Calculated properties

crystal & space group & case & functional & remark & result \\
\hline
cubic boron arsenide & F-43m & interstitial germanium diffusion, path: the lowest for long-range travel, charge 0 & r2SCAN meta-GGA & not checked against measurements & energy barrier to migration with the cell volume changed hydrostatically by -1.5% 1.976 eV; energy barrier to migration with the cell volume changed hydrostatically by +1.5% 2.060 eV; migration energy at -2% biaxial strain in the (001) plane for the most favorable orientation 2.097 eV; migration energy at +2% biaxial strain in the (001) plane for the most favorable orientation 2.131 eV; lowest migration barrier over all orientations with uniaxial stress along [110] giving -1% strain 2.008 eV \\
GaP (gallium phosphide) & - & interstitial molybdenum diffusion, path: the lowest for long-range travel, charge 0 & r2SCAN meta-GGA & a change of spin could lower the barrier; not checked against measurements & energy barrier to migration with the cell volume changed hydrostatically by -1.5% 1.841 eV; energy barrier to migration with the cell volume changed hydrostatically by +1.5% 1.561 eV; migration energy at -2% biaxial strain in the (001) plane for the most favorable orientation 1.816 eV; migration energy at +2% biaxial strain in the (001) plane for the most favorable orientation 1.423 eV; lowest migration barrier over all orientations with uniaxial stress along [110] giving -1% strain 1.697 eV; lowest migration barrier over all orientations with uniaxial stress along [110] giving +1% strain 1.610 eV \\
sinoite (disilicon dinitride oxide) & - & interstitial palladium diffusion, path: the lowest for long-range travel along one line, charge 0 & r2SCAN meta-GGA & not checked against measurements & energy barrier to migration with the cell volume changed hydrostatically by -1.5% 0.501 eV; energy barrier to migration with the cell volume changed hydrostatically by +1.5% 0.387 eV; migration barrier E$_{m}$ (ε$_{biaxial}$ = -2%, (001) plane) 0.685 eV; migration barrier E$_{m}$ (ε$_{biaxial}$ = +2%, (001) plane) 0.279 eV; migration energy at -1% strain under uniaxial stress along [100] 0.461 eV; migration energy at +1% strain under uniaxial stress along [100] 0.424 eV \\
Au (gold) & - & indium–vacancy pair moving on the gold sublattice, path: the lowest for long-range travel & DFT (PBEsol) & a rival form or path lies close; this method missed its lab check & energy barrier to migration with the cell volume changed hydrostatically by -1.5% 0.687 eV; energy barrier to migration with the cell volume changed hydrostatically by +1.5% 0.594 eV; migration energy at -2% biaxial strain in the (111) plane for the most favorable orientation 0.692 eV; migration energy at +2% biaxial strain in the (111) plane for the most favorable orientation 0.600 eV; lowest migration barrier over all orientations with uniaxial stress along [100] giving -1% strain 0.617 eV; lowest migration barrier over all orientations with uniaxial stress along [100] giving +1% strain 0.590 eV \\
Pt (platinum) & - & aluminum–vacancy pair moving on the platinum sublattice, path: the lowest for long-range travel & DFT (PBEsol) & this method missed its lab check & energy barrier to migration with the cell volume changed hydrostatically by -1.5% 1.322 eV; energy barrier to migration with the cell volume changed hydrostatically by +1.5% 1.206 eV; migration energy at -2% biaxial strain in the (111) plane for the most favorable orientation 1.271 eV; migration energy at +2% biaxial strain in the (111) plane for the most favorable orientation 1.144 eV; lowest migration barrier over all orientations with uniaxial stress along [100] giving -1% strain 1.234 eV; lowest migration barrier over all orientations with uniaxial stress along [100] giving +1% strain 1.181 eV \\
bixbyite indium oxide & Ia-3 & interstitial chromium diffusion, path: the lowest for long-range travel, charge +3 & r2SCAN meta-GGA & depends on the cell's size; a rival form or path lies close; the supercell may bias an open shell's anisotropy; not checked against measurements & energy barrier to migration with the cell volume changed hydrostatically by -1.5% 1.743 eV; energy barrier to migration with the cell volume changed hydrostatically by +1.5% 1.577 eV; migration energy at -2% biaxial strain in the (001) plane for the most favorable orientation 1.470 eV; migration energy at +2% biaxial strain in the (001) plane for the most favorable orientation 1.139 eV; lowest migration barrier over all orientations with uniaxial stress along [110] giving -1% strain 1.544 eV; lowest migration barrier over all orientations with uniaxial stress along [110] giving +1% strain 1.555 eV \\